Simulation summary

formula	space group	case	functional	shortest C-Mo interatomic distance [Å]
molybdenum (Mo)	Im-3m, #229	Mg_Mo-C_i pair, cell with 108 lattice sites, defect–defect distance 1.97 Å, 4 bridging host atoms, C 5-fold coordinated to Mo	DFT (r2SCAN)	1.95